Computed values

compound & space group & theory & remark & mean Ti-site bond distance (CN = 4) [Å] \\
\hline
TiSiN₂O & Cc & DFT (PBEsol) & - & 1.882 \\
TiSi3O8 & P3 & DFT (PBEsol) & doubtful & 1.802 \\
titanium orthosilicate & F4̄3m & DFT (PBE) & doubtful & 1.811 \\
SnTi2O6 & C2 & DFT (PBEsol) & - & 1.807 \\
TiSi₂O₆ & C2 & DFT (PBE) & - & 1.817 \\
GeTi₂O₆ & C2 & DFT (PBE) & - & 1.821 \\
ordered Ti₀.₅Zr₀.₅O₂ & P2₁/m & DFT (PBE) & - & 1.954 \\
TiSnO4 & P21 & DFT (PBE) & - & 1.814 \\